Task: estimate the r2SCAN molecular dynamics result for the recoil ejection of MoF2 from the surface of pristine Mo(110) after an uptake of 4.8 F atoms nm⁻² (single trajectory, E_recoil = 10.04 eV, whole-group kick of MoF2 (shared ligands counted) outward along the surface normal, 10 Mo-Mo + 4 F-Mo anchoring bonds, Mo depth 1.37 Å below the highest atom, 0.84 nm² cell at 0 K).
Answer: MoF2 restoring force (t = 14.84 fs) 5.30 eV/Å, MoF2 restoring force (t = 30.23 fs) 4.29 eV/Å, MoF2 restoring force (t = 50.04 fs) 2.12 eV/Å, MoF2 restoring force (t = 69.48 fs) 2.14 eV/Å, MoF2 restoring force (t = 95.64 fs) 1.62 eV/Å and MoF2 restoring force (t = 125.06 fs) 1.21 eV/Å